Calculated properties

Fdd2 Ba3P4(010) on P63mc ZnO(11-20)
functional: r2SCAN+rVV10
ideal work of separation (W_sep): 0.938 J/m²
shortest nearest-neighbour distance across the interface: 2.34 Å
interfacial dipole: -1.52 eV

Fm-3m Pt(111) on P63/mmc Tm(10-10), fit 3
functional: r2SCAN+rVV10
ideal work of separation (W_sep): 5.32 J/m²
shortest nearest-neighbour distance across the interface: 2.56 Å
ΔΦ (Pt relative to Tm): 2.30 eV

NiB(010) [Cmcm] on a ZnTe(110) [F4̄3m] substrate
functional: r2SCAN+rVV10 with HSE06 band edges
remark: this method failed a lab check: a barrier's change between two metals on one substrate
n-type SBH: 1.45 eV
p-type SBH: 0.580 eV

I41/a BaMoO4(001) on Amm2 BaTiO3(100)
functional: r2SCAN+rVV10
ideal work of separation (W_sep): 1.17 J/m²
shortest nearest-neighbour distance across the interface: 2.16 Å
interfacial dipole: -0.964 eV